Simulation summary

formula, symmetry, method, net moment [μB per atom]
Cd7SnP16, P1, r2SCANh, 0.00
diiron arsenide, P4/nmm, r2SCAN meta-GGA, 0.00